Computed values

crystal & system & functional & remark & C_Q(⁹¹Zr) [MHz] \\
\hline
m-ZrO2 & Ti_Zr center, charge +1, spin 1/2, about C1 symmetry, nucleus: Zr with 7 O at 2.04 to 2.26 Å, 2.26 Å from the atom with the most spin & PBEsol on HSE06 geometries & not checked against measurements; a lower, rearranged state exists & -32.4 \\